Calculated properties

Ge2Sc3BiSe4Te4 in Pmm2
functional: MACE-MPA-0 (machine-learned potential)
remark: doubtful: the cell and its end members may not have kept one structure
mixing enthalpy with respect to Pmm2 GeSc2Se2Te2 and Pmm2 GeBi2Se2Te2: -3.175 meV atom⁻¹